{"compound": "GaMe3 adsorbed on hydroxylated monoclinic ZrO2(-111), with 2.3 terminal OH, 2.3 bridging OH and 2.3 H2O per nm²", "system": "coverage 0.75 per nm², intact", "method": "r2SCAN+rVV10", "remark": "a bond of the surface opens", "shortest bond from adsorbate Ga to surface O [Å]": 2.05, "largest Ga-C bond length change, adsorbed minus free molecule [Å]": 0.043}